First-principles data

formula, case, theory, remark, result
Ge DB with Ge_2O backbonding near the HfO2/Ge(001) interface, "0.4 Å into the Ge from interface 2, the lower (001) face of Ge against HfO2, total charge 0, reaction: Ge• + H2O → Ge-OH + H", HISS, "one path at one site in one model; the released atom ends up bonded, not free; may include a change elsewhere in the stack; more than one step, with one saddle converged; not checked against measurements", energy of the transition state relative to the neutral dangling bond alone and H2O in the gas 0.90 eV
Ge DB (Ge_2Si back-bonded) near SiO2/relaxed Si0.25Ge0.75(001), "0.5 Å into the Si0.25Ge0.75 from interface 2, total charge 0, reaction: Ge• + H2O → Ge-OH + H", RPBE, "one path at one site in one model; the bonds that change differ from those named; the released atom ends up bonded, not free; may include a change elsewhere in the stack; not checked against measurements", energy of the transition state relative to the neutral dangling bond alone and H2O in the gas 1.42 eV; energy of the final state relative to the neutral dangling bond alone and H2O in the gas 0.76 eV
a Si dangling bond (backed by three O) near the interface of SiO2 on Si(001), "3.1 Å into the amorphous SiO2 from interface 1, total charge 0, reaction: Si• + H2O → Si-OH + H", RPBE, "one path at one site in one model; the bonds that change differ from those named; the released atom ends up bonded, not free; not checked against measurements", energy of the transition state relative to the neutral dangling bond alone and H2O in the gas 0.37 eV; energy of the final state relative to the neutral dangling bond alone and H2O in the gas -1.15 eV